The recoil ejection of O from the surface of hydroxylated monoclinic HfO$_2$($\bar{1}$11) with 2.3 singly coordinated and 2.3 bridging OH groups per nm² (kick along the outward normal to the O atom, which has 3 O-Hf bonds to the surface and lies 1.75 Å below the highest atom, 1.31 nm² cell at 0 K) was studied in HSE06 on r²SCAN geometries (remark: not checked against measurements), where its unrelaxed removal energy of neutral O (all atoms fixed) equals 9.33 eV.